Computed values

formula  symmetry  theory  remark  result
vertical MgCl2/ZrNBr heterostructure of monolayers  -  HSE06 with r²SCAN's spin-orbit shift  -  calculated energy gap of ZrNBr 2.58 eV; calculated energy gap of MgCl2 7.44 eV
NiGe/Si (111) interface  -  r²SCAN  -  interfacial energy σ 0.428 J/m^2
SnY2  #62  r²SCAN  -  net spin moment 0.00 Bohr magnetons per atom
Ir (111) on BaMg2Sb2 (0001)  -  r²SCAN+rVV10 with HSE06 band edges  this method failed a lab check: a barrier's change between two metals on one substrate  φ_Bn 0.261 eV; φ_Bp 0.905 eV
P42/nmc HfO2(100) on F-43m ScNiSb(110)  -  r²SCAN+rVV10  -  work of interfacial separation 1.88 J/m^2; shortest interatomic distance across the interface 2.00 Å; dipole-induced potential shift at the interface -2.01 eV
film of YOF (0001) on SrGa2Te4 (010)  -  r²SCAN+rVV10  -  work of interfacial separation 0.409 J/m^2; shortest interatomic distance across the interface 2.48 Å; dipole-induced potential shift at the interface -0.518 eV
NiAl (110)/YF3 (111)  -  r²SCAN+rVV10  -  separation between the metal and substrate slabs 1.87 Å
P21/m HfS3(001) on P2/c NiWO4(120)  -  r²SCAN+rVV10 with HSE06 band edges  -  barrier height for holes going from HfS3 to NiWO4 0.943 eV; barrier height for electrons going from NiWO4 to HfS3 -1.01 eV